Within r2SCAN+D3(BJ), Mg<sub>2</sub>V<sub>2</sub>O<sub>7</sub> (C2/m) is found to have a m<sub>h</sub>* (harmonic average over directions) of 2.210 m_e.